We ran r2SCAN on NaZn(CO$_{3}$)(OH) (Pc, no. 7) and found that its maximum Pockels coefficient r$_{max}$ is 3.36 pm/V, its maximum n³r is 14.3 pm/V and its largest n³r divided by the dielectric constant along the field is 1.88 pm/V.
We ran r2SCAN on α-AlCuCl$_{4}$ and found that its maximum Pockels coefficient r$_{max}$ is 1.52 pm/V, its maximum n³r is 7.52 pm/V and its largest n³r divided by the dielectric constant along the field is 1.73 pm/V.
We ran r²SCAN and r²SCAN+rVV10 on Au$_{2}$BaSiSe$_{3}$S (P1, no. 1) and found that its maximum Pockels coefficient r$_{max}$ is 6.92 pm/V, its maximum n³r is 111 pm/V and its largest n³r divided by the dielectric constant along the field is 7.97 pm/V.
We ran r2SCAN on Nb$_{3}$Y$_{11}$O$_{24}$ (P1, no. 1) and found that its maximum Pockels coefficient r$_{max}$ is 5.21 pm/V, its maximum n³r is 44.8 pm/V and its largest n³r divided by the dielectric constant along the field is 1.88 pm/V.
We ran r2SCAN on LiNbO3-type TiMgO$_{3}$ and found that its maximum Pockels coefficient r$_{max}$ is 20.3 pm/V, its maximum n³r is 185 pm/V and its largest n³r divided by the dielectric constant along the field is 10.9 pm/V.
We ran r²SCAN and r²SCAN+rVV10 on In$_{2}$Zn$_{3}$Se$_{6}$ (R3, no. 146) and found that its maximum Pockels coefficient r$_{max}$ is 5.37 pm/V, its maximum n³r is 93.3 pm/V and its largest n³r divided by the dielectric constant along the field is 8.42 pm/V.
We ran r2SCAN on scheelite-type ReKO$_{4}$ and found that its maximum Pockels coefficient r$_{max}$ is 0.00 pm/V, its maximum n³r is 0.00 pm/V and its largest n³r divided by the dielectric constant along the field is 0.00 pm/V.
We ran r²SCAN and r²SCAN+rVV10 on NbCu$_{3}$Te$_{3}$S (R3m, no. 160) and found that its maximum Pockels coefficient r$_{max}$ is 1.80 pm/V, its maximum n³r is 48.5 pm/V and its largest n³r divided by the dielectric constant along the field is 5.21 pm/V.
When In$_{2}$Mg$_{3}$S$_{6}$ (R3, no. 146) is calculated with r²SCAN and r²SCAN+rVV10, the maximum Pockels coefficient r$_{max}$ is 2.44 pm/V, the maximum n³r is 23.3 pm/V and the largest n³r divided by the dielectric constant along the field is 2.95 pm/V.
When Bi$_{2}$AgSbO$_{6}$ (R3, no. 146) is calculated with r2SCAN, the maximum Pockels coefficient r$_{max}$ is 12.1 pm/V, the maximum n³r is 158 pm/V and the largest n³r divided by the dielectric constant along the field is 5.74 pm/V.
We ran r2SCAN on SrZrTeO6 (P312) and found that its maximum Pockels coefficient r$_{max}$ is 2.68 pm/V, its maximum n³r is 18.6 pm/V and its largest n³r divided by the dielectric constant along the field is 1.53 pm/V.
We ran r²SCAN and r²SCAN+rVV10 on Ge$_{2}$P$_{2}$S$_{6}$ (Pc, no. 7) and found that its maximum Pockels coefficient r$_{max}$ is 10.9 pm/V, its maximum n³r is 164 pm/V and its largest n³r divided by the dielectric constant along the field is 11.3 pm/V.
We ran r²SCAN and r²SCAN+rVV10 on BeHgTe₂ (Pna2₁, no. 33) and found that its maximum Pockels coefficient r$_{max}$ is 8.03 pm/V, its maximum n³r is 232 pm/V and its largest n³r divided by the dielectric constant along the field is 16.3 pm/V.
When 4H-ZnS (P6$_{3}$mc, no. 186) is calculated with r2SCAN, the maximum Pockels coefficient r$_{max}$ is 2.03 pm/V, the maximum n³r is 25.8 pm/V and the largest n³r divided by the dielectric constant along the field is 2.99 pm/V.
We ran r2SCAN on AuCuY$_{2}$O$_{4}$ (P$\bar{6}$m2, no. 187) and found that its maximum Pockels coefficient r$_{max}$ is 0.21 pm/V, its maximum n³r is 2.38 pm/V and its largest n³r divided by the dielectric constant along the field is 0.21 pm/V.
We ran r2SCAN on NaKGeO$_{3}$ (Pna2$_{1}$, no. 33) and found that its maximum Pockels coefficient r$_{max}$ is 1.28 pm/V, its maximum n³r is 5.70 pm/V and its largest n³r divided by the dielectric constant along the field is 0.70 pm/V.